Calculated properties

When Na3(NH)(NH2) (Pm) is calculated with r²SCAN, the closest N–H contact distance is 1.02 Å and the closest Na–N contact distance is 2.29 Å.